Calculated properties

At the MS-B86bl level, the TiWB₂ (110) surface (space group Amm2, #38) (thickness t = 6.6 Å) shows an electronic density of states near the Fermi level (within about 0.2 eV) of 0.394 states/eV per atom. At the r2SCAN+rVV10 level, a neutral Zn vacancy (site 2 of 7) in MgZn7S7Se (space group P3m1) (48-atom cell, from the pure elements) shows a defect formation enthalpy ΔH_f of 4.40 eV.